Calculated properties

| formula | space group | case | method | result |
|---|---|---|---|---|
| Co2PtCu4Al3 | P3m1 | - | r2SCAN+rVV10 | density of states within about 0.4 eV of the Fermi level 0.474 states/eV per atom; spin polarisation near the Fermi level -24.92 %; largest spin moment on one atom 1.817 μB |
| PdAl3 | P2_1/m | - | GGA-PBEsol | density of states within about 0.4 eV of the Fermi level 0.277 states/eV per atom |
| Pt5NiGe3 | Cm | neutral Ge-on-Pt antisite (site 3 of 3), 27-atom cell | r2SCAN+SOC | density of states within about 0.4 eV of the Fermi level 0.280 states/eV per atom |
| Hf2MoZn2 | Cmmm | tungsten-on-molybdenum substitution, 1 of 7 replaced | GGA-PBEsol | density of states within about 0.4 eV of the Fermi level 0.761 states/eV per atom |
| LaAuAl3Ga3 | P4mm | - | r²SCAN | density of states within about 0.4 eV of the Fermi level 0.243 states/eV per atom; energy of mixing from LaAuGa6 and LaAuAl6 in the P4/mmm structure -31.32 meV/atom |
| Zr2ZnGa3 | R-3m | - | HSEsol+SOC | density of states within about 0.4 eV of the Fermi level 0.382 states/eV per atom |
| ZrNi2Cu | I4/mmm | - | GGA-PBEsol | density of states within about 0.4 eV of the Fermi level 0.429 states/eV per atom |
| Hf3Co7Ni2 | C2/m | - | GGA-PBEsol | density of states within about 0.4 eV of the Fermi level 1.215 states/eV per atom; spin polarisation near the Fermi level -28.01 %; largest spin moment on one atom 0.887 μB |
| TiRu6Si5 | C2/m | neutral ruthenium vacancy defect (next to 6 Ru, 7 Si and 1 Ti), supercell size: 36 atoms | GGA-PBEsol | density of states within about 0.4 eV of the Fermi level 0.221 states/eV per atom |
| Ti5W3C4 | R3m | - | r2SCAN+D3(BJ)-ATM | density of states within about 0.4 eV of the Fermi level 0.643 states/eV per atom |
| La2Cu2GeSn | P-6m2 | neutral germanium-on-tin antisite, supercell size: 24 atoms | DFT-LDA | density of states within about 0.4 eV of the Fermi level 0.528 states/eV per atom |
| Ti3Ni | Pm-3n | Co substituting for Ni, 1 in 8 | r²SCAN | density of states within about 0.4 eV of the Fermi level 1.250 states/eV per atom |